Simulation summary

Crystal  Space group  Case  Method  Remark  Result
W2Se3Te  P2/m  As substituting for Te, 1 in 4  r2SCAN+D3(BJ)  doubtful: the moment doesn't fit the electron count, so bands are partly filled on this k-mesh  net spin moment of the cell 0.656 μB; largest spin moment on one atom 0.121 μB
Y3Fe4Si4  I-43m  V(Y)^{0} center, 33-atom cell, μi = μi(pure element)  MS-PBEl  doubtful: it includes the strain energy of another functional's geometry  formation energy 3.54 eV
ordered Hf0.6Zr0.4SSe  Cm  sheet, 2 ML  LDA  -  hole mass (harmonic mean over directions) 0.187 m_e
Ba3VO5  I4/mcm  Sr substituting for Ba (10-fold site), 1 in 12  HSE06  doubtful  computed widest gap near the Fermi level 2.353 eV
Nb6Mo5Al  C2/m  Sc(Nb) center (next to 2 Al, 6 Mo and 6 Nb), 1 of 12 replaced  r²SCAN  -  lattice constant a 7.905 Å; lattice constant b 13.75 Å; lattice constant c 4.533 Å; mean distance from the doped site to its 14 nearest neighbours 3.001 Å; change in volume per atom 0.470 %
Ag3NbSe2Te2  Cmm2  Ag(Nb)^{0} center, 32-atom cell, μi = μi(pure element)  PET-OMat-S (machine-learned potential)  -  formation energy 4.34 eV
alpha-RuI3  R-3  sheet, layer number N = 1  optB88-vdW  -  work function 5.44 eV
Mo3Cu4Al4  Cm  Au(Cu) center (site 4 of 4), 1 of 12 replaced  r²SCAN  -  substitution energy 0.13 eV